Formula & Space group & Functional & Remark & Result \\
\hline
CsLiHfSe$_3$ & No. 63 & DFT-HSE06 & - & calculated smallest valence-to-conduction band separation at the same k-point 1.94 eV; calculated energy gap including spin-orbit interaction 1.76 eV; calculated lowest direct bandgap including spin-orbit interaction 1.82 eV \\
Ba$_2$In$_2$Sn$_3$ & No. 12 & DFT-r2SCAN & - & V$_{zz}$ at the Ba nucleus 3.56 ×10²¹ V/m²; EFG asymmetry parameter η at the Ba site 0.81; size of the Ba NMR quadrupolar coupling C$_Q$ 20.3 MHz; highest Ba NQR frequency 11.2 MHz; V$_{zz}$ at the In nucleus -6.59 ×10²¹ V/m²; EFG asymmetry parameter η at the In site 0.38 \\
RuRh4Pd & P4/mmm & DFT-HSE06 & - & calculated E$_{gap}$ 0.0 eV \\
CaPdPt$_2$Si$_2$ & No. 164 & DFT-r2SCAN & metallic, and in good metals electrons carry most of the heat & ratio of bulk to shear moduli (K/G) 2.57; longitudinal sound velocity 4.34 km s⁻¹; shear-wave speed c$_s$ 2.20 km s⁻¹; average speed of sound 2.46 km s⁻¹; T$_D$ 283 K; lower limit of lattice thermal conductivity 0.72 W m⁻¹ K⁻¹ \\
HfTiMoRh & No. 99 & DFT-r2SCAN & - & average volume per atom 16 Å³ per atom \\
V$_{12}$WAl$_3$ & No. 47 & DFT-r2SCAN & - & nearest-neighbour spacing d(V–V) 2.26 Å; nearest-neighbour V–Al distance 2.66 Å; nearest-neighbour V–W distance 2.67 Å \\
MnTcO$_4$Cl & No. 12 & r2SCAN+U & - & maximum integrated spin magnetization within an atomic sphere 4.20 μB \\
TiPt$_7$Si$_2$ & No. 139 & DFT-r2SCAN & - & E$_{form}$ -0.9 eV atom⁻¹ \\